- monoclinic La₂PdAl₂ in C2/m, no. 12: rev-vdW-DF2 (remark: doubtful: it includes the strain energy of another functional's geometry) E_form -0.60 eV/atom
- tetragonal Sc₉ZrIn₂ in P4/mmm, no. 123: DFT (PBEsol) E_form -0.21 eV/atom
- Cu3Au-type PdCu₃: r²SCAN+SOC (remark: doubtful: it includes the strain energy of another functional's geometry) E_form -0.10 eV/atom
- rhombohedral Ba₃Sr₃SnGeO₂ in R3̄m, no. 166: OFR2 E_form -1.50 eV/atom
- orthorhombic Sr₂SiO₄ (distrontium silicate) in Fddd, no. 70: AM05 E_form -3.03 eV/atom; vs experimental value: Sr2SiO4 (phase not stated): formation enthalpy -549.99 kcal/mol (298 K)
- VCr2Pt8 in Immm: hybrid DFT (HSE06) (remark: doubtful: it includes the strain energy of another functional's geometry) E_form -0.37 eV/atom
- orthorhombic Ba₂Sr₃Ca in Amm2, no. 38: DFT (PBEsol) E_form 0.02 eV/atom
- monoclinic Sr₃Au₂SnPb₃ in Cm, no. 8: DFT (PBEsol) E_form -0.55 eV/atom